Computed values

## KZnAs in No. 194
r²SCAN results
ρ: 3.79 g/cm^3
formation energy ΔEcp relative to the most competing phases: -103 meV/atom
cohesive energy: 2.34 eV per atom

## Ag₂HgGeSe₄ in No. 121
r2SCAN+rVV10 results
ρ: 6.40 g/cm^3
formation energy ΔEcp relative to the most competing phases: 23 meV/atom
cohesive energy: 2.96 eV per atom

## LiSi₂N₃ in No. 36
r2SCAN+rVV10 results
ρ: 3.02 g/cm^3
formation energy ΔEcp relative to the most competing phases: -110 meV/atom
cohesive energy: 5.65 eV per atom

## Hf₅Te₄ in No. 87
vdW-DF-cx results
ρ: 11.04 g/cm^3
formation energy ΔEcp relative to the most competing phases: -17 meV/atom
density of states at the Fermi level: 0.58 per eV per atom

## Ba₂LaRuO₆ in No. 12
r²SCAN results
ρ: 6.47 g/cm^3
formation energy ΔEcp relative to the most competing phases: -32 meV/atom
cohesive energy: 5.78 eV per atom

## elpasolite Rb₂NaYF₆
r²SCAN results
ρ: 3.83 g/cm^3
formation energy ΔEcp relative to the most competing phases: 3 meV/atom
cohesive energy: 4.78 eV per atom

## Ba2CaP2 in P21/c
r2SCAN+rVV10 results
ρ: 3.78 g/cm^3
formation energy ΔEcp relative to the most competing phases: 0 meV/atom
cohesive energy: 4.06 eV per atom

## rock salt LaP
r²SCAN results
ρ: 5.04 g/cm^3
formation energy ΔEcp relative to the most competing phases: -235 meV/atom
cohesive energy: 5.48 eV per atom
experiment: density = 5.22 g/cm³, cohesive energy = 1050 kJ/mol, or 5.441 eV per atom (heats of formation)

## bonshtedtite (Na₃Fe(CO₃)(PO₄))
r2SCAN+U results
ρ: 3.07 g/cm^3
formation energy ΔEcp relative to the most competing phases: -16 meV/atom
experiment: density = 2.95 g/cm³ (bonshtedtite, specific gravity)

## AgMnAs₂O₇ in No. 5
r2SCAN+U results
ρ: 5.10 g/cm^3

## K₂Al₂As₂O₇ in No. 164
r²SCAN results
ρ: 3.09 g/cm^3
formation energy ΔEcp relative to the most competing phases: -32 meV/atom
cohesive energy: 4.99 eV per atom

## Ti3NbAl2C2 in P3m1
r²SCAN results
ρ: 4.66 g/cm^3
formation energy ΔEcp relative to the most competing phases: 7 meV/atom
cohesive energy: 6.12 eV per atom
density of states at the Fermi level: 0.33 per eV per atom

## BaI2 in Fm-3m
r²SCAN results
ρ: 4.51 g/cm^3
cohesive energy: 3.60 eV per atom
experiment: BaI2 (Pnma): density = 5.15 g/cm³ (printed as specific gravity), cohesive energy = 244.8 kcal/mol (298 K)

## Bi₄Ta₂O₁₁ in No. 2
r²SCAN results
ρ: 9.22 g/cm^3
formation energy ΔEcp relative to the most competing phases: -2 meV/atom
cohesive energy: 5.41 eV per atom
experiment: Bi4Ta2O11 (phase not stated): density = 9.306 g/cm³ (from XRD lattice parameters)

## Ba₂Sr₂Bi₂O in No. 139
r2SCAN+rVV10 results
ρ: 6.22 g/cm^3
formation energy ΔEcp relative to the most competing phases: -49 meV/atom
cohesive energy: 4.11 eV per atom

## RbGeH in P21/m
r²SCAN results
ρ: 3.47 g/cm^3
formation energy ΔEcp relative to the most competing phases: 8 meV/atom
cohesive energy: 2.54 eV per atom

## Sr3Ni2H9 in I4/mmm
r²SCAN results
ρ: 4.36 g/cm^3
formation energy ΔEcp relative to the most competing phases: 34 meV/atom
cohesive energy: 3.03 eV per atom
density of states at the Fermi level: 0.07 per eV per atom

## Zr₂ZnC in No. 194
r²SCAN results
ρ: 6.32 g/cm^3
formation energy ΔEcp relative to the most competing phases: 118 meV/atom
cohesive energy: 5.70 eV per atom
density of states at the Fermi level: 0.70 per eV per atom

## HfTi₃N₄ in No. 166
r²SCAN results
ρ: 7.82 g/cm^3
formation energy ΔEcp relative to the most competing phases: 34 meV/atom
cohesive energy: 6.85 eV per atom
density of states at the Fermi level: 0.39 per eV per atom

## V5GaC2 in Amm2, no spin
r²SCAN results
ρ: 6.23 g/cm^3
cohesive energy: 5.65 eV per atom
density of states at the Fermi level: 0.49 per eV per atom

## BiAsO₄ in No. 88
r²SCAN results
ρ: 7.60 g/cm^3
formation energy ΔEcp relative to the most competing phases: -136 meV/atom
cohesive energy: 4.18 eV per atom
experiment: density = 7.64 g/cm³ (tetrarooseveltite, scheelite type, from X-ray cell)

## V₂GaC MAX phase
r²SCAN results
ρ: 6.48 g/cm^3
formation energy ΔEcp relative to the most competing phases: -59 meV/atom
cohesive energy: 5.54 eV per atom
density of states at the Fermi level: 0.58 per eV per atom
experiment: density = 6.39 g/cm³ (theoretical density from lattice parameters)

## PdBe₅ in No. 216
r²SCAN results
ρ: 4.72 g/cm^3
formation energy ΔEcp relative to the most competing phases: -54 meV/atom
cohesive energy: 4.17 eV per atom
density of states at the Fermi level: 0.15 per eV per atom
experiment: PdBe5 (phase not stated): density = 4.67 g/cm³ (X-ray density)

## RbBa₄Sb₃O in No. 140
r²SCAN results
ρ: 4.99 g/cm^3
formation energy ΔEcp relative to the most competing phases: -29 meV/atom
cohesive energy: 3.70 eV per atom